{"compound": "H-covered Si(110)", "system": "reaction Si3H8(g) + H* → SiH3* + Si2H6(g) (exchange with a surface group; the molecule's Si atom gives one of its own H atoms to the leaving group, and takes the surface's) at a surface Si atom, 1.25 nm² cell", "method": "transition-state theory on r2SCAN+rVV10", "remark": "not checked against measurements", "log rate (base 10, s⁻¹ per free site) with the gas at 1 Torr as the initial state, at 400 °C": -10.3, "log rate (base 10, s⁻¹ per free site) with the gas at 1 Torr as the initial state, at 600 °C": -7.6, "log rate (base 10, s⁻¹ per free site) with the gas at 1 Torr as the initial state, at 800 °C": -5.9, "log rate (base 10, s⁻¹ per free site) with the gas at 1 Torr as the initial state, at 1000 °C": -4.6, "log10[k(400 °C)/s⁻¹], starting from the adsorbed state": -1.0, "log10[k(600 °C)/s⁻¹], starting from the adsorbed state": 2.0}
{"compound": "initially bare bixbyite Y2O3(111) surface after replacement of 6.2 O/nm² with Cl (2 Cl per O replaced)", "system": "removal of one surface atom as YCl3(g), 1.94 nm² slab cell", "method": "r2SCAN+rVV10", "remark": "not checked against measurements; a rebuilt layer, which a real surface needn't reach; an upper bound", "removal energy at the easiest site found, with any ligands taken from the surface [eV]": 2.40}
{"compound": "the gas-phase insertion Pt(CH3)3Cp + SiH2 → Pt(SiH2CH3)(CH3)2Cp", "method": "PW6B95-D3(BJ)//ωB97X-D3(BJ)", "remark": "the same calculation in ωB97M-V missed its lab check on activation energies", "enthalpy of activation at 298 K (singlet pathway, from separated reactants) [kJ/mol]": -15.9}
{"compound": "adsorption system of PF5 on hydroxylated Al2O3(0001) (α phase), 15.3 bridging OH nm^-2", "system": "adsorbed without dissociation, 0.73/nm²", "method": "ωB97M-V//r2SCAN+rVV10", "remark": "not checked against measurements; at best metastable, as a reacted form is lower in r2SCAN+rVV10; a bond of the surface opens", "binding energy to the surface (negative if bound) [eV]": -1.24}
{"compound": "alpha-cristobalite SiO2 (101) surface carrying 4.9 × 10¹⁴ single silanols/cm²", "system": "band of the rock of CH3 bonded to N (the lower in wavenumber of 2 such; 4 modes per cell) at the reacting site after the step O-H* + Hf(NEtMe)4 → O-Hf(NEtMe)3* + HNEtMe, 1.6 nm² per periodic cell", "method": "r2SCAN+rVV10", "remark": "the product may have lower forms", "proportion of the band due to the named motion [%]": 57}
{"compound": "dissociation of adsorbed Si2Cl6 into SiCl2SiCl3* and Cl* on Si-terminated NiSi2(111)", "method": "harmonic transition-state theory on RPBE//rev-vdW-DF2", "log10 k_b (s⁻¹ per site, unit coverages) at 300 °C": -4.3, "log10 of the probability of reaction per surface impingement from the gas at 300 °C": -18.0}
{"compound": "a-InGaZnO (In:Ga:Zn = 4:1:1)", "system": "O atom (bonded to 1 In, 1 Ga and 1 Zn; 2.52 Å from the defect) at interstitial H (charge -1; as H on metal; nearest metals In at 1.9 Å, Zn at 2.0 Å, In at 2.0 Å, Ga at 3.2 Å and In at 3.5 Å)", "method": "DFT-r2SCAN", "remark": "such values missed their lab check; a learned potential made the glass; usually not the lowest form at this charge", "electric quadrupole coupling constant C_Q of the O-17 nucleus [MHz]": 4.63, "quadrupolar asymmetry": 0.55}
{"compound": "MoP", "space_group": "P-6m2, #187", "system": "freestanding nanowire (growth direction [2-1-10], diameter 0.83 nm), Mo6P6 per period, 12 atoms in total", "method": "PBEsol on rescaled r2SCAN geometries", "remark": "functionals differ widely on its moments", "maximum atomic magnetic moment [Bohr magnetons]": 0.23, "lowest site magnetic moment (largest moment taken as positive) [Bohr magnetons]": -0.02, "net total of the atom-resolved magnetic moments (12-atom cell) [Bohr magnetons]": 0.23}
{"compound": "Mo", "space_group": "Im-3m, #229", "system": "freestanding 1.82-nm-thick (111)-oriented thin film, 20 ML, T = 300 K, I ∥ [10-1]", "method": "DFT-r2SCAN", "remark": "not checked against measurements", "ballistic conductance per unit width for a Fermi level shift of -0.2 eV [G₀/nm]": 12.3, "ballistic conductance per unit width for a Fermi level shift of -0.1 eV [G₀/nm]": 8.63, "ballistic conductance per unit width for a Fermi level shift of +0.1 eV [G₀/nm]": 10.4, "ballistic conductance per unit width for a Fermi level shift of +0.2 eV [G₀/nm]": 10.8}
{"compound": "a-InGaZnO (In:Ga:Zn = 1:1:2)", "system": "O atom (bonded to 2 In and 2 Zn; 2.65 Å from the defect) at interstitial H (charge -1; as H on metal; nearest metals Zn at 1.7 Å, Zn at 1.7 Å, Ga at 2.5 Å, Zn at 3.0 Å and Ga at 3.2 Å)", "method": "HSE06 on r2SCAN geometries", "remark": "such values missed their lab check; a learned potential made the glass; usually not the lowest form at this charge; the sign means little, as η is near 1", "electric quadrupole coupling constant C_Q of the O-17 nucleus [MHz]": 2.28}
{"compound": "gaseous Ba(OH)", "system": "name: hydroxobarium", "method": "B2GP-PLYP-D3(BJ)//ωB97X-D3(BJ)", "remark": "not checked against measurements", "vertical IE [eV]": 4.54, "adiabatic ionization energy [eV]": 4.52, "vertical electron affinity [eV]": 0.58, "adiabatic electron affinity (EA_a) [eV]": 0.62, "anion vertical detachment energy [eV]": 0.62}
{"compound": "Ti in place of one Ru atom 4.2 Å below the Ru(0001) surface", "method": "r2SCAN+rVV10 on rescaled rev-vdW-DF2 geometries", "remark": "the same calculation in rev-vdW-DF2 missed its lab check on pure metals", "E_f(Ti_Ru) with respect to solid Ti and Ru [eV]": -1.03}
{"compound": "Y4C5", "space_group": "Pbam", "system": "r2SCAN structure, axes c < a < b", "method": "r2SCAN + Boltzmann transport with a constant relaxation time", "remark": "this method missed its lab check on Hall coefficients for a constant mean free path", "ordinary R_H at 295 K (H ∥ a, low-field limit, negative if electron-like) [×10⁻¹⁰ m³/C]": -3.85, "ordinary Hall coefficient R_0 at 295 K in a weak field parallel to b (negative for electron-like carriers) [×10⁻¹⁰ m³/C]": -3.68, "ordinary Hall resistivity per unit field ρ_H/B at 295 K for weak B along c (negative for electron-like conduction) [×10⁻¹⁰ m³/C]": 11.2, "direction-averaged initial slope dρ_H/dB of the ordinary Hall resistivity at 295 K (negative if electron-like) [×10⁻¹⁰ m³/C]": 1.23}
{"compound": "Si-N bond breaking by acid hydrolysis (H3O⁺ in water, Si3N4 cluster model Si(NH2)F2-NHSiH3)", "system": "3 additional explicit water molecules, 1 M etchant, associative mechanism", "method": "ωB97M-V/C-PCM//B3LYP-D4", "remark": "this method missed its lab check; the change with temperature is unreliable; probably overstates the barrier, as another protonated group would leave first; ωB97M-V's Si-N barriers are far below those from measured etch rates", "log10 of the reaction rate per bond in 1/s from the Eyring equation at 80 °C with 1 M etchant": 6.1, "log10 of the reaction rate per bond in 1/s from the Eyring equation at 160 °C with 1 M etchant": 6.0}
{"compound": "indium gallium oxide (amorphous, 1 In per 1 Ga)", "system": "O atom (bonded to 2 In and 2 Ga; to 1 In and 2 Ga without the defect; 3.56 Å from the defect) at an O vacancy (charge +2; the missing O was bonded to 3 In and 1 Ga; nearest metals In at 2.2 Å, Ga at 2.3 Å, In at 2.5 Å, In at 2.6 Å and Ga at 3.8 Å)", "method": "HSE06 on r2SCAN geometries", "remark": "such values missed their lab check; a learned potential made the glass", "electric quadrupole coupling constant C_Q of the O-17 nucleus [MHz]": 2.48}
{"compound": "BN", "space_group": "F-43m", "system": "90° Shockley partial, Burgers vector 1/6⟨112⟩, line along ⟨110⟩, glide plane (111), lowest core structure found, dipole array with cores 12 Å apart", "method": "dielectric-dependent r2SCAN hybrid on r2SCAN geometries", "remark": "not checked against measurements; a split core, whose energy depends on the cell", "total energy per unit length of dislocation line, E_core + E_el + E_SF, B/N core average [eV/Å]": 2.283}